Relaxed structures from a DFT study of iPr-dad adsorbed on Ni/Si-terminated NiSi(010) (axes b < a < c)

They can include metastable forms and reference structures, such as a clean host or a free molecule. Learned potentials proposed many of the starting structures, and made any amorphous part.

A slab (C8H16N2Ni60Si60), relaxed in rev-vdW-DF2 with the first 48 atoms held:
146
Lattice="15.2252 0 0 -4.7476 11.3801 0 0 0 25" pbc="T T F"
Ni 6.304 1.151 6
Ni 13.917 1.151 6
Ni 0.941 2.584 6
Ni 8.554 2.584 6
Si 3.21 2.788 6
Si 10.822 2.788 6
Si -1.292 3.429 6
Si 6.32 3.429 6
Ni 2.184 4.944 6
Ni 9.797 4.944 6
Ni 4.434 6.378 6
Ni 12.046 6.378 6
Si -0.91 6.582 6
Si 6.702 6.582 6
Si 2.2 7.222 6
Si 9.813 7.222 6
Ni -1.936 8.738 6
Ni 5.677 8.738 6
Ni 0.314 10.171 6
Ni 7.926 10.171 6
Si 2.582 10.375 6
Si 10.195 10.375 6
Si -1.92 11.015 6
Si 5.693 11.015 6
Si 4.785 0.365 7.682
Si 12.397 0.365 7.682
Si 0.283 1.005 7.682
Si 7.895 1.005 7.682
Ni 2.552 1.209 7.682
Ni 10.164 1.209 7.682
Ni 4.801 2.643 7.682
Ni 12.414 2.643 7.682
Si 0.665 4.158 7.682
Si 8.277 4.158 7.682
Si 3.775 4.798 7.682
Si 11.388 4.798 7.682
Ni -1.569 5.003 7.682
Ni 6.044 5.003 7.682
Ni 0.681 6.436 7.682
Ni 8.294 6.436 7.682
Si 4.157 7.952 7.682
Si 11.77 7.952 7.682
Si -0.345 8.592 7.682
Si 7.268 8.592 7.682
Ni 1.924 8.796 7.682
Ni 9.537 8.796 7.682
Ni -3.439 10.229 7.682
Ni 4.174 10.229 7.682
Ni 0.962 2.563 9.331
Si 10.763 2.833 9.293
Si -1.247 3.385 9.298
Si -0.944 6.601 9.308
Si 2.237 7.177 9.318
Si 2.554 10.397 9.328
Si -1.938 10.997 9.346
Si 5.712 10.973 9.311
Ni 13.933 1.114 9.385
Ni 6.276 1.156 9.37
Ni 8.513 2.592 9.354
Si 3.245 2.788 9.372
Si 6.283 3.432 9.387
Ni 2.202 4.901 9.399
Ni 9.76 4.971 9.356
Ni 4.459 6.356 9.354
Ni 12.011 6.393 9.35
Si 6.725 6.554 9.383
Si 9.786 7.26 9.404
Ni -1.965 8.737 9.375
Ni 5.692 8.704 9.356
Ni 7.945 10.141 9.375
Ni 0.291 10.176 9.392
Si 10.214 10.344 9.394
Ni 10.161 1.209 10.913
Ni 12.38 2.67 10.884
Ni -1.574 4.99 10.897
Ni 0.677 6.402 10.937
Ni 1.956 8.764 10.944
Si 12.326 0.393 10.968
Si 7.912 0.989 11.013
Ni 2.567 1.209 10.984
Si 0.596 4.117 11.029
Si 11.388 4.783 10.996
Si 4.16 7.966 11.022
Si -0.301 8.512 10.985
Ni 4.167 10.239 10.954
Si 4.769 0.391 11.088
Si 0.304 1.072 11.092
Si 8.31 4.155 11.086
Si 3.819 4.821 11.076
Ni 6.077 4.971 11.114
Ni 8.279 6.442 11.11
Si 11.779 7.958 11.083
Si 7.289 8.595 11.077
Ni -3.468 10.27 11.138
Ni 4.765 2.657 11.167
Ni 9.58 8.78 11.195
Ni 13.749 1.231 12.491
Ni 2.117 4.929 12.491
Ni -1.874 8.632 12.539
Ni 0.348 10.071 12.482
Ni 7.845 10.233 12.548
Ni 6.338 1.064 12.584
Ni 8.629 2.49 12.576
Ni 9.857 4.828 12.609
Ni 12.114 6.277 12.56
Ni 4.364 6.405 12.6
Si 2.21 7.21 12.637
Ni 5.624 8.795 12.569
Si 2.598 10.389 12.637
Si -1.812 10.912 12.634
Ni 0.731 2.626 12.715
Si 2.97 2.796 12.668
Si 10.908 2.766 12.671
Si 6.487 3.308 12.685
Si -1.386 3.508 12.65
Si -0.85 6.583 12.673
Si 6.601 6.711 12.702
Si 9.955 7.072 12.708
Si 10.098 10.605 12.7
Si 5.707 11.09 12.671
N 2.256 1.948 14.141
C 2.477 0.466 14.282
N 10.727 10.67 14.474
H 8.881 9.77 14.79
H 3.365 0.33 14.928
H 1.806 4.673 14.95
C -3.392 11.146 14.983
H 4.168 3.75 15.184
H 0.408 3.626 15.317
C 9.706 10.123 15.441
C 2.338 2.626 15.495
H 10.663 8.171 15.516
C 1.446 3.856 15.601
H 13.538 0.691 15.712
H 4.45 2.079 15.735
C 3.79 2.953 15.845
H -3.283 11.013 16.067
H 1.956 1.888 16.221
C 10.256 8.925 16.206
C 9.161 11.238 16.327
H 1.456 4.227 16.637
H 9.442 8.46 16.78
H 3.867 3.311 16.883
H 11.045 9.215 16.916
H 8.325 10.852 16.927
H 14.677 0.239 17.018

A slab (C8H16N2Ni60Si60), relaxed in rev-vdW-DF2 with the first 48 atoms held:
146
Lattice="15.2252 0 0 -4.7476 11.3801 0 0 0 25" pbc="T T F"
Ni 6.304 1.151 6
Ni 13.917 1.151 6
Ni 0.941 2.584 6
Ni 8.554 2.584 6
Si 3.21 2.788 6
Si 10.822 2.788 6
Si -1.292 3.429 6
Si 6.32 3.429 6
Ni 2.184 4.944 6
Ni 9.797 4.944 6
Ni 4.434 6.378 6
Ni 12.046 6.378 6
Si -0.91 6.582 6
Si 6.702 6.582 6
Si 2.2 7.222 6
Si 9.813 7.222 6
Ni -1.936 8.738 6
Ni 5.677 8.738 6
Ni 0.314 10.171 6
Ni 7.926 10.171 6
Si 2.582 10.375 6
Si 10.195 10.375 6
Si -1.92 11.015 6
Si 5.693 11.015 6
Si 4.785 0.365 7.682
Si 12.397 0.365 7.682
Si 0.283 1.005 7.682
Si 7.895 1.005 7.682
Ni 2.552 1.209 7.682
Ni 10.164 1.209 7.682
Ni 4.801 2.643 7.682
Ni 12.414 2.643 7.682
Si 0.665 4.158 7.682
Si 8.277 4.158 7.682
Si 3.775 4.798 7.682
Si 11.388 4.798 7.682
Ni -1.569 5.003 7.682
Ni 6.044 5.003 7.682
Ni 0.681 6.436 7.682
Ni 8.294 6.436 7.682
Si 4.157 7.952 7.682
Si 11.77 7.952 7.682
Si -0.345 8.592 7.682
Si 7.268 8.592 7.682
Ni 1.924 8.796 7.682
Ni 9.537 8.796 7.682
Ni -3.439 10.229 7.682
Ni 4.174 10.229 7.682
Si 10.697 2.9 9.214
Si -1.17 3.314 9.209
Si -1.042 6.701 9.201
Si 2.327 7.107 9.209
Si 2.464 10.481 9.21
Si 5.816 10.897 9.209
Ni 13.972 1.055 9.37
Ni 6.227 1.196 9.382
Ni 1.003 2.507 9.396
Ni 8.451 2.635 9.4
Si 3.281 2.707 9.446
Si 6.238 3.477 9.421
Ni 2.248 4.846 9.397
Ni 9.707 4.99 9.397
Ni 4.486 6.303 9.382
Ni 11.945 6.427 9.366
Si 6.76 6.496 9.431
Si 9.72 7.271 9.438
Ni 5.732 8.639 9.38
Ni -2.024 8.797 9.388
Ni 7.985 10.09 9.384
Ni 0.218 10.223 9.377
Si 10.259 10.292 9.435
Si -2.004 11.086 9.452
Ni -1.562 4.994 10.645
Ni 0.655 6.462 10.631
Ni 10.186 1.186 10.65
Ni 12.4 2.654 10.655
Ni 1.938 8.776 10.656
Ni 4.161 10.228 10.659
Si 12.327 0.397 10.93
Si 7.943 0.919 10.918
Si 0.581 4.21 10.91
Si 11.431 4.731 10.923
Si 4.079 7.968 10.949
Si -0.305 8.524 10.923
Si 4.862 0.373 11.193
Si 0.265 1.065 11.192
Si 8.279 4.113 11.223
Si 3.737 4.833 11.226
Ni 6.041 4.95 11.209
Si 11.843 7.92 11.195
Si 7.242 8.682 11.198
Ni 2.58 1.17 11.302
Ni 4.776 2.678 11.255
Ni 8.221 6.43 11.265
Ni 9.548 8.725 11.264
Ni -3.504 10.233 11.262
Ni 13.595 1.419 12.535
Ni 8.825 2.252 12.519
Ni 1.816 5.214 12.514
Ni 12.343 6.058 12.549
Ni 0.607 9.878 12.524
Ni 6.539 0.868 12.624
Si 11.153 2.606 12.607
Ni 0.64 2.787 12.589
Si -1.491 3.765 12.622
Ni 9.994 4.649 12.592
Si -0.554 6.395 12.623
Si 6.324 6.864 12.602
Si 1.989 7.549 12.623
Ni -1.712 8.442 12.625
Ni 5.335 9.012 12.552
Si 2.932 10.197 12.63
Ni 7.619 10.376 12.641
Si -1.617 10.68 12.635
Si 5.485 11.359 12.639
Ni 4.11 6.545 12.662
Si 10.109 6.882 12.656
Si 9.845 10.642 12.668
Si 2.901 3.028 12.763
Si 6.556 3.137 12.834
N 3.615 2.914 14.358
N 6.488 3.929 14.427
H 8.57 3.913 14.441
H 2.858 1.002 14.593
C 4.078 4.104 14.969
C 5.373 4.508 15.008
H 7.793 6.247 15.091
C 7.765 4.061 15.193
C 3.196 1.816 15.266
H 5.19 0.962 15.403
H 1.164 2.555 15.526
H 3.354 4.719 15.52
H 5.566 5.406 15.604
H 7.803 1.956 15.742
C 7.981 5.439 15.816
C 4.381 1.295 16.073
C 2.007 2.208 16.146
H 9.029 5.516 16.138
C 7.889 2.941 16.225
H 4.073 0.442 16.695
H 1.669 1.343 16.736
H 4.779 2.079 16.735
H 8.866 2.995 16.729
H 7.351 5.604 16.704
H 2.275 3.011 16.849
H 7.1 3.028 16.987

A slab (C8H16N2Ni60Si60), relaxed in rev-vdW-DF2 with the first 48 atoms held:
146
Lattice="15.2252 0 0 -4.7476 11.3801 0 0 0 25" pbc="T T F"
Ni 6.304 1.151 6
Ni 13.917 1.151 6
Ni 0.941 2.584 6
Ni 8.554 2.584 6
Si 3.21 2.788 6
Si 10.822 2.788 6
Si -1.292 3.429 6
Si 6.32 3.429 6
Ni 2.184 4.944 6
Ni 9.797 4.944 6
Ni 4.434 6.378 6
Ni 12.046 6.378 6
Si -0.91 6.582 6
Si 6.702 6.582 6
Si 2.2 7.222 6
Si 9.813 7.222 6
Ni -1.936 8.738 6
Ni 5.677 8.738 6
Ni 0.314 10.171 6
Ni 7.926 10.171 6
Si 2.582 10.375 6
Si 10.195 10.375 6
Si -1.92 11.015 6
Si 5.693 11.015 6
Si 4.785 0.365 7.682
Si 12.397 0.365 7.682
Si 0.283 1.005 7.682
Si 7.895 1.005 7.682
Ni 2.552 1.209 7.682
Ni 10.164 1.209 7.682
Ni 4.801 2.643 7.682
Ni 12.414 2.643 7.682
Si 0.665 4.158 7.682
Si 8.277 4.158 7.682
Si 3.775 4.798 7.682
Si 11.388 4.798 7.682
Ni -1.569 5.003 7.682
Ni 6.044 5.003 7.682
Ni 0.681 6.436 7.682
Ni 8.294 6.436 7.682
Si 4.157 7.952 7.682
Si 11.77 7.952 7.682
Si -0.345 8.592 7.682
Si 7.268 8.592 7.682
Ni 1.924 8.796 7.682
Ni 9.537 8.796 7.682
Ni -3.439 10.229 7.682
Ni 4.174 10.229 7.682
Ni 13.915 1.112 9.339
Ni 0.958 2.562 9.345
Si 10.797 2.812 9.324
Si -1.256 3.374 9.281
Ni 9.774 4.958 9.348
Ni 12.009 6.396 9.345
Si -0.942 6.629 9.296
Si 2.237 7.177 9.312
Ni 5.686 8.708 9.344
Si 2.54 10.394 9.327
Si 5.724 10.981 9.318
Ni 6.276 1.151 9.38
Ni 8.528 2.591 9.368
Si 3.242 2.785 9.383
Si 6.283 3.421 9.382
Ni 2.201 4.904 9.397
Ni 4.449 6.349 9.363
Si 6.719 6.562 9.377
Si 9.788 7.245 9.386
Ni -1.967 8.748 9.379
Ni 7.942 10.149 9.398
Ni 0.273 10.19 9.414
Si 10.212 10.333 9.388
Si -1.947 11.011 9.359
Ni -1.581 5.011 10.827
Ni 10.187 1.204 10.938
Ni 0.674 6.417 10.94
Ni 1.945 8.754 10.948
Ni 4.17 10.219 10.932
Si 12.383 0.407 11.03
Si 0.271 1.05 11.029
Si 7.926 0.965 11.015
Ni 2.55 1.214 11.003
Ni 12.428 2.658 10.957
Si 0.598 4.143 11.009
Si 11.393 4.777 10.996
Si 4.154 7.954 11.021
Si -0.316 8.522 11.005
Si 4.736 0.4 11.129
Si 8.336 4.187 11.066
Si 3.789 4.795 11.109
Ni 6.064 4.985 11.082
Ni 8.278 6.459 11.112
Si 11.783 7.951 11.085
Si 7.26 8.582 11.066
Ni -3.468 10.27 11.149
Ni 4.745 2.664 11.172
Ni 9.563 8.755 11.155
Ni 8.647 2.503 12.542
Ni 2.091 4.922 12.547
Ni 0.328 10.071 12.505
Ni 7.841 10.199 12.541
Ni 6.357 1.048 12.6
Si 6.525 3.289 12.556
Si -1.342 3.632 12.64
Ni 9.863 4.84 12.612
Ni 12.124 6.264 12.561
Ni 4.357 6.396 12.599
Ni -1.88 8.595 12.575
Ni 5.606 8.775 12.582
Si 2.602 10.36 12.619
Si 10.078 10.553 12.646
Ni 13.816 1.288 12.655
Ni 0.753 2.58 12.668
Si 10.916 2.787 12.708
Si -0.835 6.524 12.694
Si 6.594 6.694 12.704
Si 9.965 7.078 12.721
Si 2.21 7.206 12.658
Si -1.847 10.881 12.727
Si 5.69 11.056 12.661
Si 2.994 2.797 12.82
N 15.074 0.287 14.059
C 0.978 1.219 14.134
C 2.399 0.644 14.254
H 5.371 1.438 14.268
N 3.289 1.808 14.288
H 4.851 3.899 14.668
C 4.548 1.758 15.003
H 0.819 1.902 14.989
H 8.838 10.594 15.018
H 2.511 0.056 15.178
H 12.987 1.591 15.295
C 9.631 11.299 15.338
C 4.91 3.159 15.486
H 11.076 9.727 15.786
H -0.221 11.09 15.776
H 5.933 3.181 15.891
C 13.694 1.114 15.992
C 4.608 0.744 16.14
H 14.416 1.873 16.329
H 4.202 3.483 16.265
C 10.576 10.569 16.29
H 5.58 0.838 16.646
H -3.881 11.248 16.69
H 13.13 0.775 16.872
H 3.816 0.931 16.883
H 10.007 10.168 17.141

A slab (C8H16N2Ni60Si60), relaxed in rev-vdW-DF2 with the first 48 atoms held:
146
Lattice="15.2252 0 0 -4.7476 11.3801 0 0 0 25" pbc="T T F"
Ni 6.304 1.151 6
Ni 13.917 1.151 6
Ni 0.941 2.584 6
Ni 8.554 2.584 6
Si 3.21 2.788 6
Si 10.822 2.788 6
Si -1.292 3.429 6
Si 6.32 3.429 6
Ni 2.184 4.944 6
Ni 9.797 4.944 6
Ni 4.434 6.378 6
Ni 12.046 6.378 6
Si -0.91 6.582 6
Si 6.702 6.582 6
Si 2.2 7.222 6
Si 9.813 7.222 6
Ni -1.936 8.738 6
Ni 5.677 8.738 6
Ni 0.314 10.171 6
Ni 7.926 10.171 6
Si 2.582 10.375 6
Si 10.195 10.375 6
Si -1.92 11.015 6
Si 5.693 11.015 6
Si 4.785 0.365 7.682
Si 12.397 0.365 7.682
Si 0.283 1.005 7.682
Si 7.895 1.005 7.682
Ni 2.552 1.209 7.682
Ni 10.164 1.209 7.682
Ni 4.801 2.643 7.682
Ni 12.414 2.643 7.682
Si 0.665 4.158 7.682
Si 8.277 4.158 7.682
Si 3.775 4.798 7.682
Si 11.388 4.798 7.682
Ni -1.569 5.003 7.682
Ni 6.044 5.003 7.682
Ni 0.681 6.436 7.682
Ni 8.294 6.436 7.682
Si 4.157 7.952 7.682
Si 11.77 7.952 7.682
Si -0.345 8.592 7.682
Si 7.268 8.592 7.682
Ni 1.924 8.796 7.682
Ni 9.537 8.796 7.682
Ni -3.439 10.229 7.682
Ni 4.174 10.229 7.682
Si 10.794 2.807 9.331
Si -1.273 3.387 9.313
Si 6.302 3.406 9.344
Ni 4.453 6.356 9.33
Si -0.967 6.625 9.296
Si 2.241 7.178 9.299
Si 2.547 10.396 9.307
Si 5.731 10.976 9.32
Ni 6.276 1.149 9.377
Ni 13.933 1.118 9.359
Ni 0.96 2.556 9.377
Ni 8.532 2.587 9.393
Si 3.23 2.757 9.396
Ni 2.197 4.908 9.382
Ni 9.77 4.948 9.367
Ni 12.007 6.385 9.353
Si 6.735 6.582 9.368
Si 9.78 7.224 9.384
Ni 5.695 8.697 9.399
Ni -1.971 8.764 9.356
Ni 0.278 10.187 9.352
Ni 7.952 10.152 9.351
Si 10.217 10.35 9.381
Si -1.946 11.054 9.405
Ni -1.574 5.003 10.916
Ni 0.648 6.467 10.894
Ni 1.918 8.784 10.898
Ni 4.169 10.199 10.931
Si 12.401 0.376 11.027
Si 7.941 0.926 10.988
Ni 10.198 1.176 10.958
Ni 12.406 2.651 10.958
Si 0.596 4.191 10.972
Si 11.402 4.785 11.013
Ni 6.06 4.998 10.976
Si 4.085 7.914 11.019
Si -0.346 8.577 10.998
Si 4.796 0.374 11.085
Si 0.308 1.009 11.078
Ni 4.773 2.685 11.143
Si 8.264 4.185 11.085
Si 3.792 4.857 11.086
Si 11.799 7.947 11.084
Si 7.315 8.619 11.071
Ni 9.57 8.766 11.108
Ni -3.453 10.234 11.106
Ni 2.597 1.197 11.199
Ni 8.26 6.45 11.154
Ni 6.37 1.045 12.542
Ni 8.586 2.489 12.486
Ni 0.861 2.649 12.548
Ni 2.022 5.03 12.497
Ni 5.605 8.718 12.482
Ni 13.868 1.205 12.569
Si 10.835 2.811 12.637
Si 6.432 3.329 12.64
Ni 9.827 4.866 12.586
Ni 12.113 6.287 12.578
Si 6.474 6.59 12.647
Ni -1.88 8.62 12.61
Ni 0.383 10.072 12.558
Ni 7.859 10.194 12.605
Si 5.702 10.99 12.642
Si 3.111 3.025 12.712
Si -1.277 3.5 12.669
Ni 4.233 6.417 12.695
Si -0.833 6.555 12.672
Si 9.97 7.111 12.694
Si 2.125 7.309 12.656
Si 2.646 10.37 12.676
Si 10.097 10.501 12.702
Si -1.778 10.861 12.701
N 5.726 5.745 14.104
C 5.956 4.278 14.297
N 3.776 3.013 14.478
H 2.058 1.878 14.749
H 6.85 4.165 14.936
C 4.873 3.511 14.983
H 5.687 7.605 14.986
C 2.824 2.313 15.419
C 5.718 6.565 15.366
H 4.036 0.505 15.471
H 7.893 6.53 15.546
H 3.562 6.363 15.571
H 1.677 4.131 15.739
H 5.049 3.277 16.042
C 3.505 1.171 16.166
C 4.463 6.348 16.203
C 7.001 6.409 16.18
C 2.132 3.322 16.329
H 2.737 0.581 16.686
H 7.061 5.431 16.684
H 4.499 5.396 16.754
H 4.215 1.534 16.925
H 1.335 2.815 16.891
H 4.372 7.152 16.949
H 7.035 7.181 16.963
H 2.835 3.761 17.053
